Simulation summary

diamond(111), with one H on each top C atom, after adsorbing 6.8 HF per nm², 0.88 nm² slab cell / r2SCAN+rVV10 (remark: a rebuilt layer, which a real surface needn't reach; from a provisional projection) / ICOHP_avg,before of retained C–C back bonds for surface C that ends up bonded to 1 added F: -10.78 eV / mean ICOHP of remaining carbon–carbon back bonds after the modification at surface C attached to 1 added F: -10.52 eV